First-principles data

| Formula | Case | Functional | Remark | Cation–anion polar displacement along the film normal in cation plane 7 [Å] | Cation–anion polar displacement along the film normal in cation plane 8 [Å] |
|---|---|---|---|---|---|
| Pt(111)/w-Al0.67Sc0.33N(0001)/Pt(111) capacitor in short circuit | 8 cation planes thick, ordered alloy with zigzag chains of the rarer cation, fcc Pt strained to fit the film, abrupt single-domain model, polarized from bottom to top, with one N vacancy in the layer of cation plane 6 from the bottom, one per 55 Å², neutral cell, planes counted from the interface that the polarization points away from | r²SCAN+rVV10 | not checked against measurements | 0.58 | 0.63 |